{"compound": "Hg2ZnTe3", "space_group": "No. 139", "method": "PBEsol", "B_0 [GPa]": 60}
{"compound": "InAl3NSb3", "space_group": "No. 160", "method": "SevenNet-l3i5 (machine-learned potential)", "B_0 [GPa]": 52}
{"compound": "Sr3Ta2HfO9", "space_group": "No. 164", "method": "MACE-MPA-0 (machine-learned potential)", "B_0 [GPa]": 167}
{"compound": "Ru2As3N", "space_group": "Pm", "method": "PET-MAD-S 1.6 (machine-learned potential)", "B_0 [GPa]": 174}
{"compound": "Ta2NbW5", "space_group": "Cmmm", "method": "r2SCAN", "B_0 [GPa]": 271}
{"compound": "YPd2Al3", "space_group": "No. 191", "system": "on the lattice of UPd2Al3", "method": "PET-OMat-S (machine-learned potential)", "B_0 [GPa]": 114}
{"compound": "Ti2HfIr2CoAl2", "space_group": "No. 115", "method": "r2SCAN", "B_0 [GPa]": 190}
{"compound": "ordered Mg0.25Cd0.25Hg0.5Se", "space_group": "No. 121", "method": "SevenNet-0 (machine-learned potential)", "B_0 [GPa]": 44}
{"compound": "TiRuRhTl", "space_group": "No. 216", "system": "on the lattice of TiRuRhAl", "method": "r2SCAN", "B_0 [GPa]": 369}
{"compound": "ordered In0.5Al0.5BSb2", "space_group": "No. 121", "method": "r2SCAN", "B_0 [GPa]": 67}
{"compound": "K2AgCuTe2", "space_group": "No. 187", "method": "SevenNet-0 (machine-learned potential)", "B_0 [GPa]": 26}
{"compound": "ThCu2Sb2", "space_group": "No. 164", "method": "r2SCAN", "B_0 [GPa]": 81}
{"compound": "Ta3B2", "space_group": "P4/mbm", "method": "r2SCAN", "B_0 [GPa]": 273}
{"compound": "Zr3SiP", "space_group": "No. 63", "method": "PET-OMat-S (machine-learned potential)", "B_0 [GPa]": 110}
{"compound": "AlAu3O6", "space_group": "P-1", "method": "r2SCAN", "B_0 [GPa]": 145}
{"compound": "Ag2CaBr4", "space_group": "C2/m", "method": "PET-OMAD-S (machine-learned potential)", "B_0 [GPa]": 22}
{"compound": "B7NP6", "space_group": "R3m", "method": "MACE-MPA-0 (machine-learned potential)", "B_0 [GPa]": 166}
{"compound": "GaAlBP3", "space_group": "No. 8", "method": "r2SCAN", "B_0 [GPa]": 107}
{"compound": "Ga4SnSb2Se", "space_group": "No. 121", "method": "PBEsol", "B_0 [GPa]": 49}
{"compound": "Ca2CoRh3", "space_group": "R-3m", "method": "PET-OMat-S (machine-learned potential)", "B_0 [GPa]": 107}
{"compound": "Ni4AuAgIn6", "space_group": "No. 10", "method": "PET-OMat-S (machine-learned potential)", "B_0 [GPa]": 90}
{"compound": "Co3Pt4Cu5", "space_group": "No. 156", "method": "SevenNet-0 (machine-learned potential)", "B_0 [GPa]": 160}
{"compound": "Zr2CoPdSi2", "space_group": "No. 12", "method": "PET-OMat-S (machine-learned potential)", "B_0 [GPa]": 162}
{"compound": "TiWMo2Si2Ge6", "space_group": "No. 44", "method": "MACE-MPA-0 (machine-learned potential)", "B_0 [GPa]": 157}
{"compound": "ordered Zr0.5Ti0.5NiSi", "space_group": "No. 160", "system": "on the lattice of ZrTiPt2Si2", "method": "HSE06", "B_0 [GPa]": 75}
{"compound": "Li3Sn", "space_group": "No. 225", "method": "LDA", "B_0 [GPa]": 34}
{"compound": "WZnAl2", "space_group": "No. 139", "method": "PET-OMAD-S (machine-learned potential)", "B_0 [GPa]": 146}
{"compound": "SrZn2O3", "space_group": "No. 71", "method": "rigid-ion Morse (force field)", "B_0 [GPa]": 125}
{"compound": "Ag2AlGaGeO6", "space_group": "No. 5", "method": "MACE-MPA-0 (machine-learned potential)", "B_0 [GPa]": 113}
{"compound": "PtGe4", "space_group": "No. 152", "method": "SevenNet-0 (machine-learned potential)", "B_0 [GPa]": 84}
{"compound": "CrGa", "space_group": "No. 221", "method": "MACE-MPA-0 (machine-learned potential)", "B_0 [GPa]": 103}
{"compound": "lithium stannate", "space_group": "No. 36", "method": "PBEsol", "B_0 [GPa]": 60}